chromium sulfide bromide, freestanding sheet, -2.4% uniaxial strain in its plane, at right angles to a shortest lattice vector
functional: HSE06 hybrid DFT
computed band gap E_g: 1.8 eV

InGa4Sb5 (R3m)
functional: GGA-PBEsol
enthalpy of formation: -0.1 eV per atom

trigonal Pd2Pb3 (P-3m1)
functional: GGA-PBEsol
average DOS within approximately ±0.2 eV of the Fermi level: 0.445 states/eV per atom
direction-averaged ω_p: 6.037 eV
in-plane Drude plasma frequency: 5.960 eV
unscreened plasma frequency along c: 6.188 eV
direction-averaged resistivity scaling figure of merit (ρ_0λ): 11.95 10⁻¹⁶ Ω m²
basal-plane resistivity scaling figure of merit (ρ_0λ): 12.10 10⁻¹⁶ Ω m²

antiperovskite Mn3AlN
functional: SCAN
remark: doubtful
enthalpy of formation: -0.4 eV per atom